Mo2SSe3, sheet, +1.5% biaxial strain in its plane
functional: GGA-PBEsol
remark: doubtful
E_vac − E_CBM: 4.27 eV

InS, two-dimensional (2D) nanosheet, uniaxial strain εyy = -1.5%, y in-plane and ⊥ shortest lattice vector
functional: GGA-PBE
E_vac − E_CBM: 4.61 eV

GeSb₂Te₄, two-dimensional (2D) nanosheet, uniaxial strain εyy = -0.5%, y in-plane and ⊥ shortest lattice vector
functional: r²SCAN
remark: doubtful
E_vac − E_CBM: 4.15 eV

BiO₄S₄SbTa₂, two-dimensional (2D) nanosheet
functional: HSE
remark: doubtful
E_vac − E_CBM: 3.70 eV